Simulation summary

Na₃HgF₇ (Cm, No. 8) / r2SCAN shifted to the HSE06 gap / calculated blueshift of the absorption onset from the bandgap: 0.29 eV / photon energy hν at the 10 per micron onset of direct absorption: 1.17 eV / 589 nm absorption coefficient due to k-conserving transitions: 2.6 per μm / ideal solar conversion efficiency of a 0.5 micron thick PV cell without phonon-assisted absorption: 22.2 %
Cu2HgSiTe2Se2 (Fmm2) / r2SCAN+rVV10 shifted to the HSE06 gap / calculated blueshift of the absorption onset from the bandgap: 0.18 eV / photon energy hν at the 10 per micron onset of direct absorption: 1.83 eV / 589 nm absorption coefficient due to k-conserving transitions: 15 per μm / ideal solar conversion efficiency of a 0.5 micron thick PV cell without phonon-assisted absorption: 21.3 %
BaGdAgSe2S (Cmcm) / r2SCAN+rVV10 shifted to the HSE06 gap / calculated blueshift of the absorption onset from the bandgap: 0.54 eV / photon energy hν at the 10 per micron onset of direct absorption: 3.33 eV / 589 nm absorption coefficient due to k-conserving transitions: 0.00 per μm / ideal solar conversion efficiency of a 0.5 micron thick PV cell without phonon-assisted absorption: 6.7 %
K₂TeI₄Cl₂ (C2/m, No. 12) / r2SCAN+rVV10 shifted to the HSE06 gap / calculated blueshift of the absorption onset from the bandgap: 0.38 eV / photon energy hν at the 10 per micron onset of direct absorption: 2.52 eV / 589 nm absorption coefficient due to k-conserving transitions: 0.00 per μm / ideal solar conversion efficiency of a 0.5 micron thick PV cell without phonon-assisted absorption: 11.8 %
C₁₄H₁₄IN₃ (P1̄, No. 2) / r2SCAN+rVV10 shifted to the HSE06 gap / calculated blueshift of the absorption onset from the bandgap: 0.08 eV / photon energy hν at the 10 per micron onset of direct absorption: 3.17 eV / 589 nm absorption coefficient due to k-conserving transitions: 0.00 per μm / ideal solar conversion efficiency of a 0.5 micron thick PV cell without phonon-assisted absorption: 11.9 %
Li₂ScTiO₄ (Imm2, No. 44) / r2SCAN+U shifted to the HSE06 gap / calculated blueshift of the absorption onset from the bandgap: 1.35 eV / photon energy hν at the 10 per micron onset of direct absorption: 3.47 eV / 589 nm absorption coefficient due to k-conserving transitions: 0.11 per μm / ideal solar conversion efficiency of a 0.5 micron thick PV cell without phonon-assisted absorption: 6.1 %
Tl₄Pm₃HoS₈ (R3̄m, No. 166) / r2SCAN+rVV10 shifted to the HSE06 gap (remark: 4f levels left out) / calculated blueshift of the absorption onset from the bandgap: 0.93 eV / photon energy hν at the 10 per micron onset of direct absorption: 3.77 eV / 589 nm absorption coefficient due to k-conserving transitions: 0.00 per μm / ideal solar conversion efficiency of a 0.5 micron thick PV cell without phonon-assisted absorption: 3.3 %
FrSeO₂Cl (P2₁/m, No. 11) / r2SCAN+rVV10 shifted to the HSE06 gap / calculated blueshift of the absorption onset from the bandgap: 0.05 eV / photon energy hν at the 10 per micron onset of direct absorption: 3.19 eV / 589 nm absorption coefficient due to k-conserving transitions: 0.00 per μm / ideal solar conversion efficiency of a 0.5 micron thick PV cell without phonon-assisted absorption: 2.9 %
Rb2PuTa3O12 (R-3m) / r2SCAN shifted to the HSE06 gap / calculated blueshift of the absorption onset from the bandgap: 0.25 eV / photon energy hν at the 10 per micron onset of direct absorption: 3.14 eV / 589 nm absorption coefficient due to k-conserving transitions: 0.00 per μm / ideal solar conversion efficiency of a 0.5 micron thick PV cell without phonon-assisted absorption: 7.9 %
MgAl₂B₂₈ (Cm, No. 8) / r2SCAN shifted to the HSE06 gap / calculated blueshift of the absorption onset from the bandgap: 0.76 eV / photon energy hν at the 10 per micron onset of direct absorption: 2.12 eV / 589 nm absorption coefficient due to k-conserving transitions: 9.1 per μm / ideal solar conversion efficiency of a 0.5 micron thick PV cell without phonon-assisted absorption: 14.2 %
Cs₈Bi₂Te (Immm, No. 71) / r2SCAN+rVV10 shifted to the HSE06 gap / calculated blueshift of the absorption onset from the bandgap: 0.45 eV / photon energy hν at the 10 per micron onset of direct absorption: 1.95 eV / 589 nm absorption coefficient due to k-conserving transitions: 18 per μm / ideal solar conversion efficiency of a 0.5 micron thick PV cell without phonon-assisted absorption: 19.1 %
MnS2 (C2/m) / r2SCAN+rVV10 shifted to the HSE06 gap / calculated blueshift of the absorption onset from the bandgap: 0.38 eV / photon energy hν at the 10 per micron onset of direct absorption: 1.51 eV / 589 nm absorption coefficient due to k-conserving transitions: 24 per μm / ideal solar conversion efficiency of a 0.5 micron thick PV cell without phonon-assisted absorption: 19.4 %
K₂Cu₂ThSe₄ (C2/m, No. 12) / r2SCAN+rVV10 shifted to the HSE06 gap / calculated blueshift of the absorption onset from the bandgap: 0.64 eV / photon energy hν at the 10 per micron onset of direct absorption: 3.14 eV / 589 nm absorption coefficient due to k-conserving transitions: 0.70 per μm / ideal solar conversion efficiency of a 0.5 micron thick PV cell without phonon-assisted absorption: 14.9 %
BaZnZr₂N₄ (Cmcm, No. 63) / r2SCAN shifted to the HSE06 gap / calculated blueshift of the absorption onset from the bandgap: 0.46 eV / photon energy hν at the 10 per micron onset of direct absorption: 2.87 eV / 589 nm absorption coefficient due to k-conserving transitions: 1.4 per μm / ideal solar conversion efficiency of a 0.5 micron thick PV cell without phonon-assisted absorption: 19.6 %
Li₃LaBi₂S₆ (C2/m, No. 12) / r2SCAN shifted to the HSE06 gap + SOC / calculated blueshift of the absorption onset from the bandgap: 0.26 eV / photon energy hν at the 10 per micron onset of direct absorption: 2.51 eV / 589 nm absorption coefficient due to k-conserving transitions: 0.00 per μm / ideal solar conversion efficiency of a 0.5 micron thick PV cell without phonon-assisted absorption: 13.4 %
K₃Ca₃IO₈ (R3̄m, No. 166) / r2SCAN shifted to the HSE06 gap / calculated blueshift of the absorption onset from the bandgap: 0.27 eV / photon energy hν at the 10 per micron onset of direct absorption: 5.71 eV / 589 nm absorption coefficient due to k-conserving transitions: 0.00 per μm / ideal solar conversion efficiency of a 0.5 micron thick PV cell without phonon-assisted absorption: 9.4 %
Cu2CdCl4 (P-42m) / r2SCAN shifted to the HSE06 gap / calculated blueshift of the absorption onset from the bandgap: 0.03 eV / photon energy hν at the 10 per micron onset of direct absorption: 4.06 eV / 589 nm absorption coefficient due to k-conserving transitions: 0.00 per μm / ideal solar conversion efficiency of a 0.5 micron thick PV cell without phonon-assisted absorption: 12.0 %
K₂WF₆ (P4₂/mnm, No. 136) / r2SCAN+U shifted to the HSE06 gap / calculated blueshift of the absorption onset from the bandgap: 4.18 eV / photon energy hν at the 10 per micron onset of direct absorption: 6.40 eV / 589 nm absorption coefficient due to k-conserving transitions: 0.00 per μm / ideal solar conversion efficiency of a 0.5 micron thick PV cell without phonon-assisted absorption: 0.3 %
Ca₂NbMoO₆ (C2/m, No. 12) / r2SCAN+U shifted to the HSE06 gap / calculated blueshift of the absorption onset from the bandgap: 0.59 eV / photon energy hν at the 10 per micron onset of direct absorption: 2.61 eV / 589 nm absorption coefficient due to k-conserving transitions: 0.00 per μm / ideal solar conversion efficiency of a 0.5 micron thick PV cell without phonon-assisted absorption: 10.4 %
SrCuNb2O6F (I-4m2) / r2SCAN shifted to the HSE06 gap / calculated blueshift of the absorption onset from the bandgap: 1.76 eV / photon energy hν at the 10 per micron onset of direct absorption: 3.31 eV / 589 nm absorption coefficient due to k-conserving transitions: 0.15 per μm / ideal solar conversion efficiency of a 0.5 micron thick PV cell without phonon-assisted absorption: 5.1 %
LiLa₂NpS₆ (P2₁/c, No. 14) / r2SCAN shifted to the HSE06 gap / calculated blueshift of the absorption onset from the bandgap: 0.05 eV / photon energy hν at the 10 per micron onset of direct absorption: 2.59 eV / 589 nm absorption coefficient due to k-conserving transitions: 1.2 per μm / ideal solar conversion efficiency of a 0.5 micron thick PV cell without phonon-assisted absorption: 21.6 %
K2Li2PaSe4 (C2/m) / r2SCAN+rVV10 shifted to the HSE06 gap / calculated blueshift of the absorption onset from the bandgap: 0.40 eV / photon energy hν at the 10 per micron onset of direct absorption: 4.39 eV / 589 nm absorption coefficient due to k-conserving transitions: 0.00 per μm / ideal solar conversion efficiency of a 0.5 micron thick PV cell without phonon-assisted absorption: 6.2 %
C₁₄H₁₆N₂O₈Zn (P1̄, No. 2) / r2SCAN+rVV10 shifted to the HSE06 gap / calculated blueshift of the absorption onset from the bandgap: 0.19 eV / photon energy hν at the 10 per micron onset of direct absorption: 3.11 eV / 589 nm absorption coefficient due to k-conserving transitions: 0.00 per μm / ideal solar conversion efficiency of a 0.5 micron thick PV cell without phonon-assisted absorption: 3.6 %
MgCdS2 (P3m1) / r2SCAN shifted to the HSE06 gap / calculated blueshift of the absorption onset from the bandgap: 0.05 eV / photon energy hν at the 10 per micron onset of direct absorption: 3.98 eV / 589 nm absorption coefficient due to k-conserving transitions: 0.00 per μm / ideal solar conversion efficiency of a 0.5 micron thick PV cell without phonon-assisted absorption: 7.8 %